First-principles data

Compound & Space group & System & Method & Remark & Result \\
\hline
clean cobalt (0001) surface & - & reaction HfCp(OMe)3 → Hf(OMe)3* + C5H5* (HfCp(OMe)3 = (cyclopentadienyl)trimethoxohafnium), 0.84 nm² cell, gas at 10 Pa & transition-state theory on rev-vdW-DF2//r2SCAN+rVV10 & this method missed its lab check on sticking probabilities; crowded by its periodic images; the saddle covers only part of the step; the saddle may be that of another motion; with estimated vibrations & log10 of the rate constant from the adsorbed state in s⁻¹ at 250 °C 7.2 \\
α-alumina & #167 & Fe at the Al position (FeAl), charge +1, spin 1, about C1 symmetry, nucleus: O with 1 Fe at 1.87 Å and 3 Al at 1.88 to 2.03 Å, 1.87 Å from the atom with the most spin, the lower in isotropic coupling's size of 2 such & DD-PBE0 on HSE06 geometries & - & isotropic ¹⁷O hyperfine constant A_iso -0.01 MHz; axial component of the ¹⁷O hyperfine tensor, (A∥ − A_iso)/2 5.10 MHz; C_Q(¹⁷O) -5.22 MHz; spin-up minus spin-down electron count in the atom's Voronoi cell -0.010 electrons \\
isolated neutral Y–Ru atom pair & - & lowest electronic state found, classical scattering by the repulsive part of the potential, by centre-of-mass energy & scalar-relativistic CCSD(T) & not checked against measurements; less sure, as one determinant describes the pair poorly & transport cross-section σ_tr at E = 100 eV 4.44 Å²; transport cross-section σ_tr at E = 300 eV 2.99 Å²; transport cross-section σ_tr at E = 1000 eV 1.73 Å² \\
bare TiN(100) surface & - & surface Ti atom (bonded to 5 N, and to S of the adsorbate; 0.1 Å below the adsorbate-free surface's top heavy atom) beside intact adsorbed PhSH, coverage 0.86 per nm² & RPBE ΔSCF on r2SCAN+rVV10 geometries & its lab check passed, but had no case like this & Ti 2p3/2 binding energy shift relative to the substrate peak 0.04 eV \\
parallel-stacked bilayer H-MoTe2 sliding from AbA BcB to AbA CaC & - & under a vertical pressure of 2 GPa, sites lettered from the bottom, anions in capitals & optB86b-vdW & the same calculation in r2SCAN+rVV10 missed its lab check; sensitive to the choice of valence shells & shear domain wall thickness in the FK model 2.41 nm \\
amorphous In-Zn mixed oxide with a molar In-to-Zn ratio of 1:3 & - & Zn atom (neighbours O at 1.91, 1.94 and 2.05 Å; nearest metal Zn at 2.74 Å; 3.91 Å from the defect) at interstitial H (charge +1; as a hydroxyl; nearest metals Zn at 2.3 Å, Zn at 2.4 Å, Zn at 2.5 Å, Zn at 2.6 Å and Zn at 2.7 Å) & HSE06 on r2SCAN geometries & such values missed their lab check; a learned potential made the glass & ⁶⁷Zn NQCC (C_Q) 40.2 MHz; asymmetry parameter of the nuclear quadrupole interaction 0.74 \\
the reaction CHCC* → CH* + C2* on Si-terminated CoSi2(111) precovered with 16.1 Si per nm² & - & 1.12 nm² cell & RPBE//rev-vdW-DF2 & not checked against measurements; the products may have a lower form, or attract & reaction energy with each species adsorbed separately 1.81 eV \\
amorphous HfO2 on amorphous SiO2 & - & interstitial H (charge -1; 0.5 Å into the amorphous SiO2 from the interface; nearest its centre are H at 0.0 Å, Hf at 1.8 Å and O at 2.5 Å) in a stack & PBEsol on HSE06 geometries & atoms' shifts narrowly missed their lab check; one small model of the interface; includes a wider rearrangement of the stack & initial-state O 1s XPS shift produced by the defect at a single atomic site 3.5 Å from its center 0.02 eV; initial-state Si 2p XPS shift produced by the defect at a single atomic site 3.6 Å from its center -0.18 eV; initial-state O 1s XPS shift produced by the defect at a single atomic site 3.6 Å from its center -0.17 eV \\
ZrCp(NMe2)3 adsorbed on chlorinated rutile TiO2(110), with 2.6 terminal Cl and 2.6 bridging Cl per nm² & - & coverage 0.87 per nm², intact & HSE06-D3//r2SCAN+rVV10 & not checked against measurements; its spin isn't that in which it was relaxed; the program warned about an electronic state; the gap nearly closes, so it's sensitive to the cell and method; depends on the slab's thickness & E_ads (negative for stable adsorption) -1.33 eV \\
thermal ALD of rhodium on Rh(111) with RhCl3 as the precursor, followed by CH3CH2I and then H2 & - & doses: 10 Pa for 2 s then 100 Pa for 10 s then 100 Pa for 10 s, with 5 s purges & a mean-field microkinetic model on rev-vdW-DF2 (worse than guessing on published processes) & this model missed its lab check; by-products leave only because the model's crowding weakens their binding; self-limited growth; growth may be false, as a reactant would probably just condense & net Rh deposition per ALD cycle at 200 °C 3.5 atoms/nm² \\
tantalum disilicide & #180 & vacancy-mediated migration of Au, on Ta's site, paired with a vacancy of Ta & DFT (r2SCAN) & - & q_Bader(Au) at the transition state -1.35 e; magnetic moment of Au at the transition state 0.0 μB; V_rel (saddle point) 11.7 Å3; nearest gold-silicon distance at the transition state 2.32 Å; nearest gold-tantalum distance at the transition state 2.93 Å \\
reaction cyclo[CH2CH2CHCHCH]* → CpH* + H* on Al-terminated θ-CuAl2(001) & - & - & harmonic transition-state theory on optB88-vdW//rev-vdW-DF2 & the same calculation in rev-vdW-DF2 missed its lab check on barriers & 200 °C forward rate constant, log10(k/s⁻¹) 2.8; 300 °C forward rate constant, log10(k/s⁻¹) 4.6; 400 °C forward rate constant, log10(k/s⁻¹) 5.9; lg(k_rev/s⁻¹) at 300 °C, site-normalised, unit coverages 6.1 \\